PBEsol+DMFT predicts that a nitrogen-on-oxygen substitution (N_O) (next to 2 Hf and 1 Nb) in HfNbO4 (hafnium niobium oxide) (P-42_1m) (1 in every 16 substituted) has a long-time d-shell moment in the paramagnet (maximum over sites) of 0.715 μ_B and a max. d-shell μ_inst of 1.498 μ_B.
PET-MAD-S 1.6 (machine-learned potential) predicts that the neutral strontium vacancy (V_Sr) in Sr2MgZn4Si3 (strontium magnesium zinc silicide) (P-4m2) (vs. pure elements, 30 atoms/cell) has a defect formation energy of 3.0 eV.
LDA predicts that Hf5TiC6 (P4/mmm) has an electronic DOS in a window of about ±0.4 eV centered on the Fermi energy of 0.152 states/eV per atom.
optB88-vdW predicts that a (100) slab of SnHg3S4 (tin mercury sulfide) (I-42m) (thickness t = 12.0 Å) has an EA of 4.2 eV.